the indium gallium aluminum arsenide In$_2$Ga$_2$AlAs$_5$ in #119 (+1.6% isotropic strain within the (001) plane) was studied in r2SCANh+SOC, where its theoretical energy band gap equals 1.08 eV.
the lanthanum yttrium indium sulfide La$_3$YIn$_4$S$_{12}$ in #6 was studied in DFT-r2SCAN, where its average volume per atom equals 23.2 Å^3/atom.